Crystal & Space group & System & experiment & Functional & Result \\
\hline
Mn$_{2}$VGe & Fm$\bar{3}$m & double counting: fixed, kelvin: 600 & - & r2SCAN+DMFT at 600 K with a fixed double counting, paramagnetic & gap in the paramagnetic DMFT spectral function 0.0 eV; max. long-lived local moment m$_{z}$ (DMFT, PM phase) 0.68 μB; largest single-axis instantaneous local moment from dynamical mean-field theory 2.11 μB \\
W$_{3}$Fe$_{3}$N & Fd$\bar{3}$m & double counting: fixed, kelvin: 600 & - & r2SCAN+DMFT at 600 K with a fixed double counting, paramagnetic & gap in the paramagnetic DMFT spectral function 0.0 eV \\
Co$_{8}$Ni$_{3}$ & C2/m & double counting: fixed, kelvin: 300 & - & r2SCAN+DMFT at 300 K with a fixed double counting, paramagnetic & gap in the paramagnetic DMFT spectral function 0.0 eV; max. long-lived local moment m$_{z}$ (DMFT, PM phase) 0.44 μB; largest single-axis instantaneous local moment from dynamical mean-field theory 1.55 μB \\
Cr$_{3}$Te$_{4}$ & C2/m & double counting: fixed, kelvin: 600 & - & r2SCAN+DMFT at 600 K with a fixed double counting, paramagnetic & gap in the paramagnetic DMFT spectral function 0.0 eV; max. long-lived local moment m$_{z}$ (DMFT, PM phase) 3.77 μB; largest single-axis instantaneous local moment from dynamical mean-field theory 3.94 μB \\
FeCo6Ga5 & Cmmm & double counting: fixed, kelvin: 600 & - & r2SCAN+DMFT at 600 K with a fixed double counting, paramagnetic & gap in the paramagnetic DMFT spectral function 0.0 eV; max. long-lived local moment m$_{z}$ (DMFT, PM phase) 2.59 μB; largest single-axis instantaneous local moment from dynamical mean-field theory 2.79 μB \\
hcp nickel & P6$_{3}$/mmc & double counting: fixed, kelvin: 600 & Ni (Fm-3m): band gap = 0 eV (a metal, no gap) & r2SCAN+DMFT at 600 K with a fixed double counting, paramagnetic & gap in the paramagnetic DMFT spectral function 0.0 eV; max. long-lived local moment m$_{z}$ (DMFT, PM phase) 0.29 μB \\
Mn5GeSi2 & Amm2 & double counting: fixed, kelvin: 600 & - & r2SCAN+DMFT at 600 K with a fixed double counting, paramagnetic & gap in the paramagnetic DMFT spectral function 0.0 eV; largest single-axis instantaneous local moment from dynamical mean-field theory 2.95 μB \\
HfMnGe & P$\bar{6}$2m & double counting: fixed, kelvin: 600 & - & r2SCAN+DMFT at 600 K with a fixed double counting, paramagnetic & gap in the paramagnetic DMFT spectral function 0.0 eV; largest single-axis instantaneous local moment from dynamical mean-field theory 2.46 μB \\
MnFe$_{6}$Co & R$\bar{3}$m & double counting: fixed, kelvin: 600 & - & r2SCAN+DMFT at 600 K with a fixed double counting, paramagnetic & gap in the paramagnetic DMFT spectral function 0.0 eV; largest single-axis instantaneous local moment from dynamical mean-field theory 2.97 μB \\
Mn$_{2}$Se$_{3}$ & C2/m & double counting: fixed, kelvin: 600 & - & r2SCAN+DMFT at 600 K with a fixed double counting, paramagnetic & gap in the paramagnetic DMFT spectral function 0.0 eV; max. long-lived local moment m$_{z}$ (DMFT, PM phase) 4.13 μB; largest single-axis instantaneous local moment from dynamical mean-field theory 4.24 μB \\
Ni$_{7}$Pt$_{3}$ & Pmm2 & double counting: fixed, kelvin: 600 & - & r2SCAN+DMFT at 600 K with a fixed double counting, paramagnetic & gap in the paramagnetic DMFT spectral function 0.0 eV; max. long-lived local moment m$_{z}$ (DMFT, PM phase) 0.31 μB \\
pyrochlore Lu$_{2}$Ru$_{2}$O$_{7}$ & - & u: 6.0, double counting: following, kelvin: 600 & - & PBEsol+DMFT at 600 K with U = 6 eV, paramagnetic & gap in the paramagnetic DMFT spectral function 0.0 eV; max. long-lived local moment m$_{z}$ (DMFT, PM phase) 1.74 μB; largest single-axis instantaneous local moment from dynamical mean-field theory 2.11 μB \\
V$_{3}$Si$_{2}$O$_{8}$ & Cmce & double counting: fixed, kelvin: 600 & - & r2SCAN+DMFT at 600 K with a fixed double counting, paramagnetic & gap in the paramagnetic DMFT spectral function 0.0 eV; max. long-lived local moment m$_{z}$ (DMFT, PM phase) 2.59 μB; largest single-axis instantaneous local moment from dynamical mean-field theory 2.75 μB \\
Nb$_{2}$Mn$_{3}$Al & P6$_{3}$/mmc & double counting: fixed, kelvin: 600 & - & r2SCAN+DMFT at 600 K with a fixed double counting, paramagnetic & gap in the paramagnetic DMFT spectral function 0.0 eV \\
CaCoAsH & P4/nmm & double counting: fixed, kelvin: 600 & - & r2SCAN+DMFT at 600 K with a fixed double counting, paramagnetic & gap in the paramagnetic DMFT spectral function 0.0 eV; DMFT mass renormalization 1.49; linear specific-heat coefficient γ (DMFT, per f.u.) 11.1 mJ/(mol K²); max. long-lived local moment m$_{z}$ (DMFT, PM phase) 0.29 μB; largest single-axis instantaneous local moment from dynamical mean-field theory 1.43 μB \\
Fe$_{7}$Ni$_{5}$ & Cmmm & double counting: fixed, kelvin: 600 & - & r2SCAN+DMFT at 600 K with a fixed double counting, paramagnetic & gap in the paramagnetic DMFT spectral function 0.0 eV \\
Sc$_{4}$Co$_{3}$Ru & P4/mmm & double counting: fixed, kelvin: 600 & - & r2SCAN+DMFT at 600 K with a fixed double counting, paramagnetic & gap in the paramagnetic DMFT spectral function 0.0 eV; DMFT mass renormalization 1.25; linear specific-heat coefficient γ (DMFT, per f.u.) 10.5 mJ/(mol K²); max. long-lived local moment m$_{z}$ (DMFT, PM phase) 0.14 μB; largest single-axis instantaneous local moment from dynamical mean-field theory 1.38 μB \\
LaMnSi$_{2}$ & Cmcm & double counting: fixed, kelvin: 600 & - & r2SCAN+DMFT at 600 K with a fixed double counting, paramagnetic & gap in the paramagnetic DMFT spectral function 0.0 eV; max. long-lived local moment m$_{z}$ (DMFT, PM phase) 2.67 μB; largest single-axis instantaneous local moment from dynamical mean-field theory 3.07 μB \\
FeGa$_{4}$Al & I4/mcm & double counting: fixed, kelvin: 600 & - & r2SCAN+DMFT at 600 K with a fixed double counting, paramagnetic & gap in the paramagnetic DMFT spectral function 0.0 eV; DMFT mass renormalization 1.50; max. long-lived local moment m$_{z}$ (DMFT, PM phase) 0.58 μB \\
Fe$_{2}$Co$_{3}$Al & P$\bar{3}$m1 & double counting: fixed, kelvin: 600 & - & r2SCAN+DMFT at 600 K with a fixed double counting, paramagnetic & gap in the paramagnetic DMFT spectral function 0.0 eV; max. long-lived local moment m$_{z}$ (DMFT, PM phase) 2.49 μB; largest single-axis instantaneous local moment from dynamical mean-field theory 2.73 μB \\
CuRh$_{2}$O$_{4}$ & I4$_{1}$/amd & double counting: fixed, kelvin: 600 & - & r2SCAN+DMFT at 600 K with no U on the anions and a fixed double counting, paramagnetic & gap in the paramagnetic DMFT spectral function 0.0 eV; DMFT mass renormalization 1.17; linear specific-heat coefficient γ (DMFT, per f.u.) 17.6 mJ/(mol K²); max. long-lived local moment m$_{z}$ (DMFT, PM phase) 0.16 μB; largest single-axis instantaneous local moment from dynamical mean-field theory 1.15 μB \\
Sr$_{6}$Co$_{4}$O$_{13}$ & Cmmm & double counting: following, kelvin: 600 & - & PBEsol+DMFT at 600 K, paramagnetic & gap in the paramagnetic DMFT spectral function 0.0 eV; max. long-lived local moment m$_{z}$ (DMFT, PM phase) 3.32 μB; largest single-axis instantaneous local moment from dynamical mean-field theory 3.43 μB \\
Mn$_{3}$As & Cmcm & double counting: fixed, kelvin: 600 & - & r2SCAN+DMFT at 600 K with a fixed double counting, paramagnetic & gap in the paramagnetic DMFT spectral function 0.0 eV; max. long-lived local moment m$_{z}$ (DMFT, PM phase) 3.67 μB; largest single-axis instantaneous local moment from dynamical mean-field theory 3.80 μB \\
TaFeAs & Pnma & double counting: fixed, kelvin: 600 & - & r2SCAN+DMFT at 600 K with a fixed double counting, paramagnetic & gap in the paramagnetic DMFT spectral function 0.0 eV; DMFT mass renormalization 1.30; linear specific-heat coefficient γ (DMFT, per f.u.) 2.6 mJ/(mol K²); max. long-lived local moment m$_{z}$ (DMFT, PM phase) 0.20 μB; largest single-axis instantaneous local moment from dynamical mean-field theory 1.70 μB \\
Ba$_{2}$NpMoO$_{6}$ & I4/m & double counting: following, kelvin: 600 & - & PBEsol+DMFT at 600 K with plain 5f bands, paramagnetic & gap in the paramagnetic DMFT spectral function 0.0 eV; max. long-lived local moment m$_{z}$ (DMFT, PM phase) 2.12 μB; largest single-axis instantaneous local moment from dynamical mean-field theory 2.51 μB \\
Fe$_{14}$InSi & P4/mmm & double counting: fixed, kelvin: 600 & - & r2SCAN+DMFT at 600 K with a fixed double counting, paramagnetic & gap in the paramagnetic DMFT spectral function 0.0 eV \\
Fe$_{3}$Pt$_{4}$Ag & P4/mmm & double counting: fixed, kelvin: 600 & - & r2SCAN+DMFT at 600 K with a fixed double counting, paramagnetic & gap in the paramagnetic DMFT spectral function 0.0 eV \\
MnFe$_{3}$Al$_{4}$ & P4/mmm & double counting: fixed, kelvin: 600 & - & r2SCAN+DMFT at 600 K with a fixed double counting, paramagnetic & gap in the paramagnetic DMFT spectral function 0.0 eV; largest single-axis instantaneous local moment from dynamical mean-field theory 2.71 μB \\
FeWN$_{2}$ & P6$_{3}$/mmc & u: 4.0, double counting: following, bands: pbesol, kelvin: 600 & - & PBEsol+DMFT at 600 K with U = 4 eV, paramagnetic & gap in the paramagnetic DMFT spectral function 0.0 eV; max. long-lived local moment m$_{z}$ (DMFT, PM phase) 3.47 μB; largest single-axis instantaneous local moment from dynamical mean-field theory 3.59 μB \\
Cu$_{2}$NiSiO$_{5}$ & C2/m & double counting: following, kelvin: 600 & - & r2SCAN+DMFT at 600 K, paramagnetic & gap in the paramagnetic DMFT spectral function 3.2 eV; max. long-lived local moment m$_{z}$ (DMFT, PM phase) 1.89 μB; largest single-axis instantaneous local moment from dynamical mean-field theory 1.92 μB \\
VGe$_{2}$ (vanadium digermanide) & P6$_{2}$22 & double counting: fixed, kelvin: 600 & - & r2SCAN+DMFT at 600 K with a fixed double counting, paramagnetic & gap in the paramagnetic DMFT spectral function 0.0 eV; DMFT mass renormalization 1.28 \\
antiperovskite Mn$_{3}$SnN & Pm$\bar{3}$m & double counting: fixed, kelvin: 600 & - & r2SCAN+DMFT at 600 K with a fixed double counting, paramagnetic & gap in the paramagnetic DMFT spectral function 0.0 eV; largest single-axis instantaneous local moment from dynamical mean-field theory 3.33 μB \\